DFT results

DFT (r2SCAN) gives Fe2Te3Se (Pm) a net spin moment of 0.00 μB per atom.
DFT (r2SCAN) predicts that LaYCuZn (#99) has an ε2^inter(3 eV) of 9.1 and an ε2^inter(5 eV) of 7.7.